Calculations on the reaction Hf(OiPr)4 → C12H27HfO4* + H* (by C-H scission; Hf(OiPr)4 = tetraisopropoxohafnium) at a full inhibitor layer of aniline (bound by aniline → C6H6N* + ½ H2; 5.4 per nm²), less one molecule per cell, on clean Cu(111) (1.48 nm² surface unit cell, gas-phase pressure of 10 Pa) with transition-state theory on optB88-vdW//r²SCAN+rVV10 (remark: not checked against measurements; assumes that the H is carried off; with estimated vibrations) yield a log10 of the net rate per site in s⁻¹, ignoring competing reactions (150 °C) of -11.0, a log10 of the net rate per site in s⁻¹, ignoring competing reactions (250 °C) of -9.6 and a log10 of the net rate per site in s⁻¹, ignoring competing reactions (350 °C) of -8.6. With transition-state theory on r²SCAN+rVV10, we obtain for the reaction O-[C3H9Si]* + ZnEt2 → O-ZnEt* + [C3H9Si]Et (ZnEt2 = diethylzinc) at a full inhibitor layer of (dimethylamino)trimethylsilane (bound by SiMe3(NMe2) + H* → SiC3H9* + C2H7N; 2.5 per nm²), less one molecule per cell, on amorphous HfO2 with 6.7 OH per nm² (1.19 nm² cell, gas at 10 Pa) (remark: not checked against measurements; one patch of a glass that a learned potential made; with estimated vibrations) a log10 of the net rate per site in s⁻¹, ignoring competing reactions (150 °C) of -13.6, a log10 of the net rate per site in s⁻¹, ignoring competing reactions (250 °C) of -11.2 and a log10 of the net rate per site in s⁻¹, ignoring competing reactions (350 °C) of -9.5. Calculations on the reaction Ru(tmm)(CO)3 → Ru(tmm)(CO)2* + CO* (Ru(tmm)(CO)3 = tricarbonyl(trimethylenemethane)ruthenium) at a full inhibitor layer of imidazole (bound by imidazole → C3H3N2* + ½ H2; 3.9 per nm²), less one molecule per cell, on clean TiN (100) facet (1.78 nm² surface unit cell, gas-phase pressure of 10 Pa) with transition-state theory on optB88-vdW//r²SCAN+rVV10 (remark: not checked against measurements; from a constrained structure, not a true saddle; the inhibitors move aside, over an unknown barrier; the product can fall back, so it assumes a further step that takes 1 s; the top may be a constrained point on the way into the layer; with estimated vibrations) yield a log10 of the net rate per site in s⁻¹, ignoring competing reactions (150 °C) of -2.6, a log10 of the net rate per site in s⁻¹, ignoring competing reactions (250 °C) of -3.3 and a log10 of the net rate per site in s⁻¹, ignoring competing reactions (350 °C) of -4.9. Calculations on the reaction MoO2Br2 → MoO2Br* + Br* at a full inhibitor layer of butanethiol (bound by BuSH → C4H9S* + ½ H2; 6.1 per nm²) on clean W(110) (1.48 nm² surface unit cell, gas-phase pressure of 10 Pa) with transition-state theory on optB88-vdW//r²SCAN+rVV10 (remark: not checked against measurements; from a constrained structure, not a true saddle; the adsorbed precursor is ionized, so this holds only at about one per cell; the inhibitors move aside, over an unknown barrier; the top may be a constrained point on the way into the layer; with estimated vibrations) yield a log10 of the net rate per site in s⁻¹, ignoring competing reactions (250 °C) of -23.3, a log10 of the net rate per site in s⁻¹, ignoring competing reactions (400 °C) of -18.3 and a log10 of the net rate per site in s⁻¹, ignoring competing reactions (550 °C) of -15.1.